Task: estimate the HSE result for a complex of antisite arsenic on the gallium sublattice and tellurium on the arsenic site (As_Ga–Te_As) in zinc-blende gallium(III) arsenide (charge 0, spin 1/2, about C3v symmetry, nucleus: Ga with 4 As at 2.45 to 2.46 Å, 8.11 Å from the atom with the most spin, mean of 6 alike).
Answer: ∫(ρ↑ − ρ↓) dV over the atom's Voronoi cell 0.006 electrons, s-orbital spin population in the atom's PAW sphere 0.003 electrons and p-orbital spin population in the atom's PAW sphere 0.002 electrons

Q: What does r2SCAN on HSE06 geometries give for Si on C's site next to vanadium (V, which isn't a vacancy) on Si's site in 4H-SiC (P63mc) (4H polytype, charge -1, spin 1, on the quasi-cubic site of C and the quasi-cubic site of Si, about C3v symmetry, nucleus: C with 4 Si at 1.87 to 1.89 Å, 3.99 Å from the atom with the most spin, mean of 6 alike)?
A: The ∫(ρ↑ − ρ↓) dV over the atom's Voronoi cell is 0.009 electrons.

Task: estimate the PBEsol on HSE06 geometries result for a complex of fluorine on the oxygen site and fluorine in an interstitial position (F_O–Fᵢ) in monoclinic zirconium oxide (charge +1, spin 1/2, on the O site with 3 Zr at a mean 2.09 Å, about C1 symmetry, nucleus: F with 3 Zr at 2.23 to 2.25 Å, 1 F at 2.24 Å and 3 O at 2.44 to 2.54 Å, part of the defect, 3.53 Å from the atom with the most spin).
Answer: ∫(ρ↑ − ρ↓) dV over the atom's Voronoi cell 0.002 electrons

Q: What does PBEsol on HSE06 geometries give for a complex of yttrium on the hafnium site and yttrium on the hafnium site (Y_Hf–Y_Hf) in ferroelectric orthorhombic hafnium dioxide (charge -1, spin 1/2, about C1 symmetry, nucleus: Y with 8 O at 2.15 to 3.02 Å, part of the defect, 2.38 Å from the atom with the most spin) (remark: this charge is never the stable one; the electron may be partly the host's own)?
A: The ∫(ρ↑ − ρ↓) dV over the atom's Voronoi cell is -0.002 electrons.

Q: What does HSE give for Hf on Al's site next to a vacancy of N in wurtzite AlN (P63mc) (charge +1, spin 1/2, about Cs symmetry, nucleus: Hf with 4 N at 2.04 to 2.88 Å, part of the defect and with the most spin)?
A: The ∫(ρ↑ − ρ↓) dV over the atom's Voronoi cell is 0.357 electrons, the s-orbital spin population in the atom's PAW sphere is 0.002 electrons, the p-orbital spin population in the atom's PAW sphere is 0.017 electrons and the N_d↑ − N_d↓ in the atom's PAW sphere is 0.196 electrons.

Q: What does HSE give for a silver substitutional (Ag_C) in diamond (carbon) (charge 0, spin 3/2, about Td symmetry, nucleus: Ag with 12 C at 1.90 to 2.58 Å, part of the defect and with the most spin)?
A: The ∫(ρ↑ − ρ↓) dV over the atom's Voronoi cell is 0.527 electrons, the s-orbital spin population in the atom's PAW sphere is -0.016 electrons, the p-orbital spin population in the atom's PAW sphere is 0.162 electrons, the N_d↑ − N_d↓ in the atom's PAW sphere is 0.286 electrons and the f-orbital spin population in the atom's PAW sphere is 0.007 electrons.

Task: estimate the PBEsol on HSE06 geometries result for tungsten on the gallium site (W_Ga) in zinc-blende gallium(III) phosphide (charge +1, spin 1, about Td symmetry, nucleus: P with 4 Ga at 2.35 to 2.37 Å, 4.54 Å from the atom with the most spin, mean of 12 alike).
Answer: ∫(ρ↑ − ρ↓) dV over the atom's Voronoi cell 0.006 electrons

Task: estimate the r2SCAN on HSE06 geometries result for a complex of carbon on the oxygen site and tungsten on the hafnium site (C_O–W_Hf) in ordered Hf₀.₅Zr₀.₅O₂ (Pc, #7) (polar orthorhombic phase, Hf and Zr in alternate (001) planes, charge -1, spin 1/2, on the O site with 1 Hf and 2 Zr at a mean 2.11 Å, about C1 symmetry, nucleus: Zr with 7 O at 2.04 to 2.24 Å, 3.41 Å from the atom with the most spin).
Answer: ∫(ρ↑ − ρ↓) dV over the atom's Voronoi cell 0.009 electrons

Q: What does r2SCAN on HSE06 geometries give for a complex of magnesium on the silicon site and potassium in an interstitial position (Mg_Si–Kᵢ) in low quartz (silicon dioxide) (charge 0, spin 1/2, about C1 symmetry, nucleus: Si with 4 O at 1.60 to 1.63 Å, 1.63 Å from the atom with the most spin) (remark: HSE06, which gave the structure, may spread the hole too far)?
A: The ∫(ρ↑ − ρ↓) dV over the atom's Voronoi cell is -0.005 electrons.

Q: What does DD-PBE0 on HSE06 geometries give for Co on Si's site in zinc-blende SiGe (F-43m) (an ordered alloy, charge 0, spin 1/2, about C3v symmetry, nucleus: Si with 4 Ge at 2.39 to 2.40 Å, 7.84 Å from the atom with the most spin, mean of 3 alike) (remark: may be spin-contaminated)?
A: The ∫(ρ↑ − ρ↓) dV over the atom's Voronoi cell is 0.005 electrons.

Q: What does PBEsol on HSE06 geometries give for a complex of fluorine on the oxygen site and hafnium on the lanthanum site (F_O–Hf_La) in hexagonal lanthanum(III) oxide (P-3m1, #164) (charge -1, spin 1/2, on the O site with 6 La at a mean 2.73 Å, about C1 symmetry, nucleus: F with 5 La at 2.59 to 2.95 Å and 2 O at 2.92 to 2.97 Å, part of the defect, 2.76 Å from the atom with the most spin) (remark: the cell is far too small for this state)?
A: The ∫(ρ↑ − ρ↓) dV over the atom's Voronoi cell is 0.002 electrons.

Q: What does DD-PBE0 on HSE06 geometries give for mercury on the gallium site (Hg_Ga) in monoclinic gallia (charge 0, spin 1/2, on the Ga site with 6 O at a mean 2.00 Å, about C1 symmetry, nucleus: Hg with 6 O at 2.10 to 2.40 Å, part of the defect and with the most spin)?
A: The ∫(ρ↑ − ρ↓) dV over the atom's Voronoi cell is 0.262 electrons.

Task: estimate the r2SCAN on HSE06 geometries result for F on N's site next to Fe on Ga's site in wurtzite GaN (P63mc) (charge +2, spin 5/2, about Cs symmetry, nucleus: Fe with 3 N at 1.91 to 1.92 Å and 1 F at 2.10 Å, part of the defect and with the most spin).
Answer: ∫(ρ↑ − ρ↓) dV over the atom's Voronoi cell 3.998 electrons

Task: estimate the DD-PBE0 on HSE06 geometries result for a complex of a missing indium atom and hydrogen in an interstitial position (v_In–Hᵢ) in cubic indium(III) phosphide (F-43m, #216) (charge -1, spin 1/2, about Cs symmetry, nucleus: In with 4 P at 2.53 to 2.59 Å, 6.41 Å from the atom with the most spin, mean of 2 alike).
Answer: ∫(ρ↑ − ρ↓) dV over the atom's Voronoi cell 0.007 electrons

Task: estimate the PBEsol on HSE06 geometries result for an yttrium substitutional (Y_Ge) in diamond-cubic germanium (Fd-3m, #227) (at the measured lattice, charge 0, spin 1/2, about C3v symmetry, nucleus: Ge with 3 Ge at 2.41 to 2.61 Å and 1 Y at 2.69 Å, 3.51 Å from the atom with the most spin, mean of 3 alike) (remark: this charge is never the stable one; probably depends on the cell's size; sensitive to the k-mesh).
Answer: ∫(ρ↑ − ρ↓) dV over the atom's Voronoi cell 0.042 electrons

Task: estimate the HSE result for cobalt on the hafnium site (Co_Hf) in zircon-type hafnium orthosilicate (charge +1, spin 3, about C1 symmetry, nucleus: Co with 5 O at 1.93 to 2.13 Å, part of the defect and with the most spin) (remark: a lower, rearranged state exists; the ground state is unsure).
Answer: ∫(ρ↑ − ρ↓) dV over the atom's Voronoi cell 3.236 electrons, p-orbital spin population in the atom's PAW sphere 0.008 electrons and N_d↑ − N_d↓ in the atom's PAW sphere 3.196 electrons